{"compound": "Mg2CrRh5B2", "space_group": "P4/mbm", "method": "DFT-r2SCAN", "magnetic moment [μB/atom]": 0.00}
{"compound": "CuLa2Te4", "space_group": "No. 4", "method": "r²SCAN+rVV10", "magnetic moment [μB/atom]": 0.00}
{"compound": "AlOsCo4", "space_group": "No. 12", "method": "DFT-r2SCAN", "magnetic moment [μB/atom]": 1.29}
{"compound": "Ca2CoSbO6", "space_group": "P21/c", "method": "r²SCAN+U", "magnetic moment [μB/atom]": 0.00}
{"compound": "MoGa16Te7Se32", "space_group": "No. 87", "method": "HSEsol", "remark": "the magnetic order is undecided", "magnetic moment [μB/atom]": 0.07}
{"compound": "AgLa4O7", "space_group": "No. 12", "method": "DFT-HSE06", "magnetic moment [μB/atom]": 0.00}
{"compound": "BeZn3S4", "space_group": "No. 215", "method": "r²SCAN+rVV10", "magnetic moment [μB/atom]": 0.00}
{"compound": "HgCu7Sr8F32", "space_group": "No. 71", "method": "r²SCAN+U", "remark": "the magnetic order is undecided", "magnetic moment [μB/atom]": 0.02}
{"compound": "AlGa15La16O48", "space_group": "No. 148", "method": "DFT-HSE06", "magnetic moment [μB/atom]": 0.00}
{"compound": "strontium tetraborate", "space_group": "No. 31", "method": "DFT-HSE06", "magnetic moment [μB/atom]": 0.00}
{"compound": "Ti2GeO6", "space_group": "P-31m", "method": "DFT-r2SCAN", "magnetic moment [μB/atom]": 0.00}
{"compound": "Mo3WBa6O18", "space_group": "No. 146", "method": "DFT-HSE06", "magnetic moment [μB/atom]": 0.00}
{"compound": "Hg3Mg8GeS12", "space_group": "No. 1", "method": "r²SCANh", "magnetic moment [μB/atom]": 0.00}
{"compound": "Sn7HfAg16Te16Se8", "space_group": "No. 6", "method": "r²SCAN+rVV10", "magnetic moment [μB/atom]": 0.00}
{"compound": "GeTe2O6", "space_group": "No. 14", "method": "DFT-HSE06", "magnetic moment [μB/atom]": 0.00}
{"compound": "PdBi3", "space_group": "Im-3", "method": "DFT-r2SCAN", "magnetic moment [μB/atom]": 0.00}